Simulation summary

* Tl$_{2}$ZrS$_{3}$ (space group P2$_{1}$/m): r²SCAN+rVV10 minimum Zr–S interatomic distance 2.47 Å, minimum Tl–S interatomic distance 2.97 Å